| formula | case | functional | remark | segregation energy ΔE_seg from a bulk Cu substitutional site (negative if bound) [eV] |
|---|---|---|---|---|
| Mg at the Σ27 (115)[1-10] symmetric tilt grain boundary in fcc Cu | substituting for Cu 2.6 Å from the boundary plane, one solute atom per 1.00 nm² | DFT-r2SCAN | this method missed its lab check | -0.04 |